First-principles data

PET-OMat-S (machine-learned potential) run on Hf₄Zr₂SiGeO₁₆ [P-4m2, No. 115] finished: lowest Γ-point phonon frequency excluding acoustic modes (imaginary reported as negative) = -87.12 cm^-1
GFN1-xTB (tight binding) run on TaSi₄C₅ [R3m, No. 160] finished: lowest Γ-point phonon frequency excluding acoustic modes (imaginary reported as negative) = 71.36 cm^-1